Calculated properties

Q: What does optB86b-vdW give for the (110) surface of NbCo4Al5 intermetallic (space group P4/mmm, #123) (t_film = 8.0 Å) (remark: doubtful: it includes the strain energy of another functional's geometry)?
A: The γ_surf is 2.36 J m-2.

Q: What does MEAM (force field) give for the (001) surface of Co6Cu intermetallic (space group C2/m, #12) (t_film = 7.3 Å)?
A: The γ_surf is 2.12 J m-2.

Q: What does PET-MAD-S 1.6 (machine-learned potential) give for the (110) surface of RhPd5 intermetallic (space group P4/mmm, #123) (t_film = 3.9 Å)?
A: The γ_surf is 1.91 J m-2.

Q: What does WC give for the (100) surface of CoIn5 intermetallic (space group I4/mcm, #140) (t_film = 3.5 Å) (remark: doubtful: it includes the strain energy of another functional's geometry)?
A: The γ_surf is 0.81 J m-2.

Task: estimate the HSE06 result for a (010)-oriented sigma-Ni2P2O7 surface (t_film = 9.8 Å) (remark: not the ground state).
Answer: γ_surf 0.56 J m-2

Q: What does HSE06 give for the (100) surface of yttrium ruthenium silicide YRuSi (space group P4/nmm, #129) (t_film = 10.4 Å) (remark: doubtful: it includes the strain energy of another functional's geometry)?
A: The γ_surf is 1.88 J m-2.

Q: What does EAM (force field) give for the (100) surface of Co2Pt5Ni3 intermetallic (space group C2/m, #12) (t_film = 4.1 Å)?
A: The γ_surf is 2.81 J m-2.

Task: estimate the r²SCAN result for the (001) surface of gold tin antimonide AuSnSb (space group Pbca, #61) (t_film = 13.1 Å).
Answer: γ_surf 0.51 J m-2

Q: What does HSE06 give for the (001) surface of indium gallium aluminum oxide InGa2AlO6 (space group C2/c, #15) (t_film = 10.4 Å)?
A: The γ_surf is 1.38 J m-2.

Q: What does r²SCAN give for the (110) surface of FeCo5Al4 intermetallic (space group P4/mmm, #123) (t_film = 6.0 Å) (remark: doubtful)?
A: The γ_surf is 2.40 J m-2.

Q: What does r²SCAN give for the (0001) surface of Pd3Cu intermetallic (space group P63/mmc, #194) (t_film = 8.9 Å)?
A: The γ_surf is 1.47 J m-2.

Task: estimate the r²SCAN result for the (10-10) surface of SrSiV2O8 (space group P-3) (13.8 Å film).
Answer: γ_surf 0.93 J m-2